Calculated properties

At the r²SCAN+rVV10//rev-vdW-DF2 level, the reaction Ir(cyclo[CCH2CH2CHCHCH2CH2CH])* → Ir* + cyclo[CCH2CH2CHCHCH2CH2CH]* on Ir(111) precovered with 3.9 C per nm² (in-plane cell area 1.03 nm²) (remark: this method puts whole depositions too far uphill; the layer rearranges into a higher form than its reference, and a lower one may exist; the search may have missed a lower arrangement of the layer) shows a reaction energy with each species adsorbed separately of 1.58 eV.

According to r²SCAN-D4//PBE0-D3(BJ), the gas-phase reaction PCl2(OEt) → PCl2 + OEt (remark: not checked against measurements) has a BDE_298 of 337.1 kJ/mol.

At the LAK + Boltzmann transport with a constant relaxation time level, LaCu2Ge2 in I4/mmm (r2SCAN structure) (remark: the same calculation in r2SCAN missed its lab check on Hall coefficients for a constant mean free path) shows a normal Hall coefficient at 295 K (low field along a, negative for n-type conduction) of 3.15 ×10⁻¹⁰ m³/C, a R_H (ordinary, B → 0, B ∥ c, T = 295 K, negative if electron-like) of 0.522 ×10⁻¹⁰ m³/C and an ordinary ⟨R_H⟩ (295 K, B → 0, orientation average) of 2.27 ×10⁻¹⁰ m³/C.

At the PBE0-D3(BJ) level, the gas-phase reaction BCl2(NiPr2) → BHCl2 + iPrN=CMe2 (remark: not checked against measurements; the saddle lies below the separated products) shows a ΔH‡ (298 K), one step of 199.3 kJ/mol and a Δ‡S (one step, 298 K, 1 bar) of 2 J/(mol K).

According to transition-state theory on r²SCAN+rVV10, a single Si adatom on bare Si(100), with buckled dimers (p(2×2)) (remark: this method missed its lab check on barriers; the search for paths was incomplete; a saddle lies slightly off the traced path; probably depends on the cell's size) has a single-path hopping rate in the second most favourable direction at 25 °C of 3.5e-08 s⁻¹, a single-path hopping rate in the second most favourable direction at 100 °C of 0.00051 s⁻¹, a single-path hopping rate in the second most favourable direction at 250 °C of 29 s⁻¹ and a single-path hopping rate in the second most favourable direction at 400 °C of 12000 s⁻¹.

According to transition-state theory on optB88-vdW//r²SCAN+rVV10, the reaction Mo(NtBu)2(NMe2)* + H2 → MoH(NtBu)(NHtBu)(NMe2)* on AlN(0001), with NH2 on three in four of the top Al atoms and NH3 on the rest, carrying the product of N-H* + Mo(NtBu)2(NMe2)2 → N-Mo(NtBu)2(NMe2)* + HNMe2 (1.00 nm² supercell, gas pressure 10 Pa) (remark: not checked against measurements; the polar slab has an unscreened field; the precursor's own reaction is doubtful; the product can fall back, so it assumes a further step that takes 1 s; with estimated vibrations) has a log10 of the net rate per site in s⁻¹ at 150 °C, ignoring competing reactions of -20.9, a log10 of the net rate per site in s⁻¹ at 250 °C, ignoring competing reactions of -19.1, a log10 of the net rate per site in s⁻¹ at 350 °C, ignoring competing reactions of -17.9 and a log10 of the net rate per site in s⁻¹ at 450 °C, ignoring competing reactions of -17.1.

According to rev-vdW-DF2 on r²SCAN+rVV10 geometries, the reaction S-S + HF → S-F + H-S of one molecule with one S-S bond in amorphous GeS₂ network (at one 2.06 Å bond picked for a low transition state, with the attacked S bonded to 2 S, and the leaving S to 1 S and 1 Ge at an angle of 96° to the bond) (remark: the same calculation in r2SCAN+rVV10 missed its lab check on reaction energies; a learned potential made the glass) has a reaction energy relative to the gas-phase molecule and the pristine glass (negative = exothermic) of 1.20 eV.

According to DD-PBE0, O_i defect in amorphous In-Zn oxide, cation ratio In:Zn = 1:1 (at a site where it rests at charge 0 as a peroxide ion, with O bonded to Zn at 1.94 Å, In at 2.22 Å, Zn at 2.38 Å, and O bonded to Zn at 1.95 Å, In at 2.28 Å, Zn at 2.47 Å) (remark: a learned potential made the glass; not checked against measurements, and a related check on crystals missed; a single hole may be bound too weakly; one site in one model) has an effective correlation energy U of -1.02 eV.

At the RPBE level, Hf at the Σ3 symmetric tilt boundary with (111) boundary plane and [1-10] tilt axis in fcc Cu (solute concentration at the boundary of 1 atom/0.66 nm²) (remark: the same calculation in r2SCAN missed its lab check) shows an E_seg at the most favorable segregation site, relative to a substitutional site in bulk Cu (negative if bound) of 0.04 eV.

At the LAK on r²SCAN geometries level, a Zn atom (neighbours O at 1.91, 2.01, 2.02 and 2.12 Å; H at 1.79 Å; nearest metal In at 3.04 Å; 1.79 Å from the defect) at interstitial H (charge 0; as H on metal; nearest metals Zn at 1.8 Å, Zn at 1.8 Å, Zn at 3.4 Å, Zn at 3.4 Å and Ga at 3.5 Å) in InGaZnO₄ (amorphous, low density, 5.53 g/cm³) (remark: a learned potential made the glass; the isotropic part lacks core polarization; this form is never the stable one in HSE06) shows a ⁶⁷Zn isotropic hf coupling of -48.6 MHz, a principal ⁶⁷Zn hyperfine coupling constant of smallest magnitude of -30.0 MHz, an intermediate-magnitude ⁶⁷Zn A-tensor principal component of -51.3 MHz and a largest-magnitude principal value of the ⁶⁷Zn hyperfine tensor of -64.5 MHz.

According to ωB97M-V//ωB97X-D3(BJ), the gas-phase dissociation 1-C4H8 → CH3CH2CHCH + H (parent molecule: 1-butene) (remark: not checked against measurements) has a ΔE_diss(0 K) of 4.73 eV.

According to LDA on r²SCAN+rVV10 geometries, an isolated slab with 8 metal-atom layers built from bulk ferroelectric Pca21 HfO₂ in the (101) orientation (c-axis polarization, 1 H₂O added to each side of the slab, in-plane cell area 36 Å²) (remark: the same calculation in r2SCAN+rVV10 missed its lab check; includes the effect of the field from its faces' net charge; it may have no barrier to the lower form; only metastable) has an energy of adsorption on the initially bare film, per H₂O (negative when energetically favoured) of -2.628 eV.

According to r²SCAN+rVV10, the band of the antisymmetric Ru-O stretch of O bonded to three Ru (8 modes per cell) on Ru(0001), with a quarter layer of O in hcp hollows (2×2) (1.0 nm² cell) has a mean bond distance of the stretching bonds of 2.004 Å and a Cartesian force constant of the bonded pair projected onto the bond axis of 8.8 eV/Å².

At the r²SCAN ΔSCF on r²SCAN+rVV10 geometries level, a Si atom (bonded to N and 3 C) of intact adsorbed SiMe3(NMe2) on bare Mo(110) slab (adsorbate coverage of 0.89 per nm²) (remark: its lab check passed, but had no case like this; at best metastable, as a reacted form is lower; the hole is probably overscreened in this small cell) shows a BE(Si 2p3/2) relative to the Fermi edge with single-line experimental calibration of 101.46 eV.

At the rev-vdW-DF2//r²SCAN+rVV10 level, the reaction O-H* + Hf(NMe2)4 → O-Hf(NMe2)3* + HNMe2 (Hf(NMe2)4 = tetrakis(dimethylamido)hafnium) at a full inhibitor layer of butanethiol (bound by BuSH → C4H9S* + H*; 0.7 per nm²) on amorphous SiO₂ dried to 1.4 free OH per nm², with strained Si atoms exposed (A = 1.45 nm² per cell) (remark: not checked against measurements; from a constrained structure, not a true saddle; one patch of a glass that a learned potential made; the slab has a lower form) shows an apparent barrier (transition state vs. separated reactants) of -0.87 eV and an activation barrier from the adsorbed state of 0.95 eV.

According to a collision-limit estimate on ωB97M(2)//PBE0-D3(BJ), the gas-phase reaction GaBr3(AsH3) → GaBr3 + AsH3 (remark: not checked against measurements; at the collision or kT/h limit) has a log10 k_∞ (s⁻¹), upper bound, 400 °C of 13.1.